First-principles data

WC gives MnNNi₂Sn (P4/mmm, no. 123) a magnetic moment per atom of 0.5 μ_B/atom.

HSE06 hybrid DFT predicts that YZr2 (R-3m) has a calculated VBM–CBM gap of 0.0 eV.